Compound  Symmetry  System  Functional  Mean Fermi velocity [×10⁵ m/s]
cubic PbY3C  Pm-3m, No. 221  crystal structure from r2SCAN  r²SCAN  4.60
K2Hg7  P-3m1  r2SCAN structure  GGA-PBEsol  7.74
cubic Al2RhLi  Fm-3m, No. 225  crystal structure from r2SCAN  r²SCAN  9.22
orthorhombic InHg10Ba3  Immm, No. 71  r2SCAN-optimized geometry with lattice parameters a < b < c  r²SCAN + spin-orbit coupling  4.15